Computed values

Hf1 O3 Sr1 (space group R3m, #160) was studied in GGA-PBEsol, where its cell volume per atom equals 13.8 Å^3/atom.

Experimentally, CoTi (Pm-3m) has a band gap of 0 eV (a metal, no gap). Within r²SCAN+rVV10, B2 CoTi (space group Pm-3m) is found to have a calculated band-gap energy of 0.00 eV.

Mo1 N6 Nb2 Ta2 V1 (space group P-6, #174) (+3% uniaxial strain along [0001]) was studied in r2SCAN meta-GGA (remark: doubtful), where its density of electronic states g(E) within roughly 0.4 eV on either side of the Fermi level equals 0.353 states/eV per atom.

Within r2SCAN meta-GGA, Li4 O6 Sb1 V1 (space group C2/c, #15) is found to have a calculated Eg sampled on the k-grid (possibly larger than the full-zone gap, set to 0 when less than 0.1 eV) of 0.89 eV.